Computed values

Within SCAN+rVV10, PbBiSe2F (P4/nmm) is found to have a computed band gap of 0.83 eV. Within r²SCAN, monoclinic Cr3 Cs1 K2 Te6 (C2/m) (no spin) is found to have a lattice parameter a of 6.536 Å, a b-axis lattice constant of 11.79 Å, a unit-cell parameter c of 8.884 Å, a mass per unit volume of 5.726 g/cm3 and a mean distance to the closest neighbouring atom of 2.840 Å. monoclinic Co1 Pd2 Pt1 Si4 (Pm) was studied in GGA-PBEsol, where its cell volume per atom equals 13.8 A^3/atom. Within mBJ, orthorhombic Ta2O5 (tantalum(V) oxide) (Pbam) (+2% uniaxial strain along [100]) (remark: doubtful) is found to have a directionally averaged hole effective mass (harmonic mean) of 5.657 m_e. Within EV93, orthorhombic SrHfO3 (strontium hafnium oxide) (Cmcm) is found to have an electron effective mass of 0.60 m_e. orthorhombic Ag3 Ba2 Sn3 Sr1 Y3 (Imm2) (-1% biaxial strain in the (100) plane) was studied in HSE, where its density of states N(E) averaged over approximately EF ± 0.4 eV equals 0.439 states/eV per atom, its elastic strain energy equals 1.387 meV per atom and its mean in-plane normal stress in the tension-positive convention equals -0.732 GPa. La3Cu4Ge4 (I-43m) was studied in MS1 (remark: doubtful: it includes the strain energy of another functional's geometry), where its formation energy from the elements equals -0.48 eV per atom. Within LDA, monoclinic C6H4BBrO2 (C2/c) (-2.25% biaxial strain in the (001) plane, other dimensions held) (remark: doubtful) is found to have a directionally averaged hole effective mass (harmonic mean) of 3.056 m_e. Within r²SCAN, hexagonal Bi2 Sn1 Zr6 (P-62m) is found to have a bulk elastic modulus of 108 GPa. monoclinic Ca1 O8 P2 Si1 (C2/c) (-1.2% uniaxial strain along [001]) was studied in r²SCAN, where its lattice parameter a equals 15.47 Å, its b-axis lattice constant equals 4.979 Å, its unit-cell parameter c equals 7.603 Å, its mass per unit volume equals 3.266 g/cm3, its mean distance to the closest neighbouring atom equals 1.616 Å and its shortest center-to-vertex distance in the P coordination polyhedron equals 1.501 Å. Within GGA-PBEsol, trigonal Ag1 Au2 Ni1 Pd2 (P3m1) is found to have a formation energy from the elements of 0.05 eV per atom. Within GGA-PBEsol, Sr2ZrPt3Sb4 (P-4m2) (-1.2% biaxial strain in the (001) plane) is found to have a cell volume per atom of 23.6 A^3/atom. rhombohedral Au3 Cs1 Rb2 Sb2 (R-3m) was studied in PET-OMat-S (machine-learned potential), where its elastic constant C44 equals 7.38 GPa, its ν_VRH equals 0.330, its longitudinal wave velocity of the polycrystalline aggregate equals 1.865 km/s, its isotropic aggregate VS equals 0.940 km/s and its θD^el equals 94.58 K. Within r²SCAN, trigonal Au1 Co1 Cu4 Sn6 (P-3m1) (at 20 GPa) is found to have a cell volume per atom of 16.4 A^3/atom. Within optB88-vdW, rhombohedral Pd1 Ru1 Si4 (R-3m) is found to have a computed band gap of 0.00 eV. monoclinic Ni1 Pd2 (C2/m) (at 16 GPa) was studied in GGA-PBEsol, where its density of states N(E) averaged over approximately EF ± 0.2 eV equals 1.458 states/eV per atom, its spin polarization near the Fermi level equals -54.58 % and its largest local spin magnetic moment μ_spin equals 0.833 μ_B. Within LDA, trigonal Ba1 Sn2 Te3 (P-3m1) (P-3m1 order with 17% unlike pairs) (remark: doubtful: it includes the strain energy of another functional's geometry) is found to have a formation energy from the elements of -0.78 eV per atom. tetragonal Ag3 Cr1 Te4 (P-42m) was studied in PET-OMat-S (machine-learned potential), where its cell volume per atom equals 28.8 A^3/atom. Within PET-OMat-S (machine-learned potential), CaGd2NiO5 (Immm) is found to have a cell volume per atom of 13.6 A^3/atom. Within PET-OMat-S (machine-learned potential), tetragonal Al1 Mn1 V2 (P4_2/mmc) is found to have a shear modulus (VRH average) of 69.38 GPa, a VRH-averaged elastic modulus E of 181.9 GPa, an elastic constant C11 of 250.4 GPa, an elastic constant C12 of 122.5 GPa, an elastic constant C13 of 95.38 GPa and an elastic constant C33 of 319.9 GPa. orthorhombic Ba1 Cu1 O1 S1 (Pmmm) (-0.75% uniaxial strain along [001]) was studied in MACE-MPA-0 (machine-learned potential), where its cell volume per atom equals 20.7 A^3/atom. C7H4BrNS (P21) was studied in rVV10, where its bulk elastic modulus equals 13 GPa. monoclinic Mg3 S1 Se2 (Pm) was studied in GGA-PBEsol, where its electron effective mass equals 0.21 m_e. monoclinic Fe10 Si1 (C2/m) (spins alternating (010) planes) was studied in GGA-PBEsol (remark: doubtful: the cells may differ in a second way, such as a distortion that only some of them made, so their differences needn't come from the stated change), where its mass per unit volume equals 8.686 g/cm3 and its mean distance to the closest neighbouring atom equals 2.355 Å. tetragonal Ge2 Ru1 Zr2 (P4/mbm) was studied in HSE, where its cell volume per atom equals 17.3 A^3/atom. Within HSE, BaSrSc4O8 (P1) (remark: doubtful: it includes the strain energy of another functional's geometry) is found to have a formation energy from the elements of -3.34 eV per atom. Within BEEF-vdW, Au4Si (I4/m) is found to have a cell volume per atom of 18.2 A^3/atom. trigonal Hf2 S4 Se6 Sn3 (P3m1) (-0.75% biaxial strain in the (0001) plane) was studied in r2SCAN+D3(BJ), where its cell volume per atom equals 24.3 A^3/atom. Cu2SiSe3 (Cc) (+4.5% biaxial strain in the (100) plane, other dimensions held) was studied in LC-ωPBE, where its computed band gap equals 5.70 eV. Within r2SCAN+rVV10, tetragonal Cs1 La1 O6 Sn2 (P4/mmm) is found to have a computed band gap of 1.63 eV. Within r²SCAN, tetragonal Ge1 Mn8 (I4/mmm) (-1.6% biaxial strain in the (001) plane) is found to have a lattice parameter a of 7.332 Å, a unit-cell parameter c of 3.582 Å, a mass per unit volume of 8.833 g/cm3, a mean distance to the closest neighbouring atom of 2.345 Å, a shortest center-to-vertex distance in the Mn coordination polyhedron of 2.289 Å and a maximum distance from Mn to its first-shell neighbors of 2.582 Å. Within GGA-PBEsol, hexagonal Gd1 In3 Pd2 (P6/mmm) is found to have a lowest zone-center optical phonon frequency (negative if imaginary) of -40.21 cm^-1.